Calculated properties

According to r²SCAN, AuSn in P63/mmc (NiAs-type structure, in shear on (0001) along [2-1-10], other stresses relaxed) (remark: not checked against measurements; in r2SCAN an instability sets in before the peak) has an engineering shear strain at peak shear stress of 22.4 %.
At the RPBE level, hafnium disilicide in Cmcm (C49 structure, axes c < a < b, in shear on (010) along [100], other stresses relaxed) (remark: not checked against measurements) shows an engineering shear strain at peak shear stress of 21 %.
At the PBEsol level, CuBe in Pm-3m (in shear on (112) along [-1-11], other stresses relaxed) (remark: not checked against measurements) shows an engineering shear strain at peak shear stress of 29.8 %.